DFT results

Task: estimate the DFT (PBEsol) result for the band of the Al-Si stretch of Si bonded to Al and three C (mixed with the motion of the slab's own bonds; one mode per cell) at the reacting site after the step SiMe3(NMe2) → SiMe3* + NMe2* on clean Al(111) surface (1.1 nm² per periodic cell) (remark: the product may have lower forms).
Answer: average length of the stretching bonds 2.541 Å

Q: What does r²SCAN+rVV10 give for the band of the O-H stretch of hydrogen-bonded OH bonded to two Hf (3 modes per cell) at the reacting site before the step O-H* + TiCl4 → O-TiCl3* + HCl on hydroxylated monoclinic HfO2(-111) with terminal and bridging OH densities of 2.3 and 2.3 nm⁻² respectively (1.3 nm² per periodic cell)?
A: The average length of the stretching bonds is 0.997 Å, the Cartesian harmonic force constant k coupling the two atoms along their bond is 34.0 eV/Å² and the d_HB(H···O) is 1.73 Å.

Task: estimate the r²SCAN+rVV10 result for the band of the Rh-C stretch of CH3 bonded to Al and Rh (one mode per cell) at the reacting site before the step Cl* + AlMe2* → AlMe2Cl (earlier: AlMe2Cl monomer dissociates at its bond to Cl) on clean Rh(111) surface (1.0 nm² per periodic cell).
Answer: average length of the stretching bonds 2.150 Å and Cartesian harmonic force constant k coupling the two atoms along their bond 5.6 eV/Å²

Task: estimate the r²SCAN+rVV10 result for the band of the S-H stretch of weakly hydrogen-bonded SH2 bonded to Zn (the highest in wavenumber of 4 such; one mode per cell) on H2S/zb-ZnS(110) (one molecule per top-layer Zn, 1/3 dissociated into SH and H) (1.2 nm² per periodic cell).
Answer: average length of the stretching bonds 1.360 Å, Cartesian harmonic force constant k coupling the two atoms along their bond 21.8 eV/Å² and d_HB(H···S) 2.46 Å